ωB97M-V//r²SCAN+rVV10 predicts that the reaction O-Sb(OEt)2* + H2S → O-Sb(OEt)(SH)* + EtOH (co-reactant's ligand exchange; following O-H* + Sb(OEt)3 → O-Sb(OEt)2* + EtOH; the grafted Sb is bonded to one O of the surface) on SiO2(101) surface (α-cristobalite) bearing 4.9 OH/nm² as single silanols (1.63 nm² surface cell) (remark: r2SCAN+rVV10 missed its lab check on barriers) has an activation barrier relative to the adsorbed state of 0.54 eV, a saddle-point energy relative to the separated reactants of 0.13 eV, a reverse barrier height with respect to the products in their adsorbed state of 0.07 eV and a max(Ej − Ei) over all states i and later states j of the reaction path, including the desorbed state of 0.54 eV. RPBE//r²SCAN+rVV10 predicts that the etch step (*Ge)2(*GeH)Ge(SH) + HF(g) + HF(g) → (*Ge)(*GeH)GeF(SH) + *GeH + HF(g) (HF breaking the Ge-Ge back bond, with a second HF as the proton's relay) on half-SH, half-H terminated Ge(100)-(2×1) surface (one of each per dimer, every SH on the same side of the row) (initial-state site: d(Ge–S) = 2.26 Å, d(Ge–Ge) = 2.45, 2.46, 2.50 Å, cell area 1.28 nm²) (remark: r2SCAN+rVV10 missed its lab check on barriers) has an activation barrier relative to the adsorbed state of 1.62 eV, a transition-state energy vs. reactants at infinite separation of 1.39 eV and an energy barrier of the back reaction from the adsorbed products of 0.63 eV. HSE06-D3(BJ)//r²SCAN+rVV10 with a ωB97M-V cluster correction gives the etch step (*N)2SiF2 + HF(g) + H2O(g) → (*N)SiF3 + *NH + H2O(g) (HF breaking the Si-N back bond, with H2O as the proton's relay; once the site has reacted with 1 HF) on β-Si3N4(10-10) with 4.5 × 10¹⁴ NH2/cm² and 4.5 × 10¹⁴ NH/cm² (1.32 nm² surface cell) (remark: r2SCAN+rVV10 missed its lab check on barriers; a lower path may exist) an activation barrier relative to the adsorbed reactants of 2.18 eV, a relative TS energy (separated reactants = 0) of 0.84 eV and an energy barrier for the back reaction from the adsorbed product complex of 2.47 eV. HSE06-D3(BJ)//r²SCAN+rVV10 gives the reaction Si(SiH3)4(g) → Si(SiH3)3* + SiH3* (dissociative adsorption; Si(SiH3)3 goes to the Si adatom and SiH3 to the Si rest atom) at an adatom and the nearest rest atom (bare Si and bare Si) on bare Si(111)-(2×2) surface with adatoms (1.54 nm² surface cell) (remark: r2SCAN+rVV10 missed its lab check on barriers) an activation barrier relative to the adsorbed state of 0.17 eV, a saddle-point energy relative to the separated reactants of -0.74 eV, an Ea,rev of 2.11 eV and an overall reaction barrier, maximum energy rise from any state to a subsequent state of 0.17 eV.